Calculated properties

Task: estimate the PBE result for Pb2SnHgTe4 [I4/mmm] (remark: doubtful: it includes the strain energy of another functional's geometry).
Answer: relative energy E_rel (reference: P4mm ordering) 2.190 meV per atom

Task: estimate the PET-OMAD-S (machine-learned potential) result for Zr2CN [P4/mmm] (P4/mmm order with 67% unlike pairs).
Answer: relative energy E_rel (reference: P4mm ordering) -12.46 meV per atom

Task: estimate the r²SCAN result for AgCd2CCl [Imma] (Cm order).
Answer: relative energy E_rel (reference: P4mm ordering) -11.22 meV per atom

Task: estimate the MACE-MPA-0 (machine-learned potential) result for Cr3Mn3Zn2C2 [P-4m2].
Answer: relative energy E_rel (reference: P4mm ordering) 6.095 meV per atom

Q: What does LDA give for ScGa2AlN4 [Cmm2] (remark: doubtful: it includes the strain energy of another functional's geometry)?
A: The relative energy E_rel (reference: P4mm ordering) is -14.34 meV per atom.